| crystal | case | theory | remark | ¹¹⁵In C_Q [MHz] | EFG tensor asymmetry |
|---|---|---|---|---|---|
| low-density amorphous structure of InGaZnO4 at 4.75 grams per cubic centimetre | In atom (with a share of the trapped electrons; neighbours O at 2.06, 2.08 and 2.15 Å; nearest metal In at 2.77 Å; 2.06 Å from the defect) at an O vacancy holding one H (charge -1; as H on metal; the missing O was bonded to 2 In and 1 Zn; nearest metals In at 2.1 Å, In at 2.1 Å, Zn at 2.2 Å, Zn at 2.7 Å and Zn at 3.6 Å) | HSE06 on r²SCAN geometries | such values missed their lab check, which had only other elements; a learned potential made the glass; metals trap two of the electrons, and in HSE06 such forms are almost never as stable as charge +1 | -257 | 0.45 |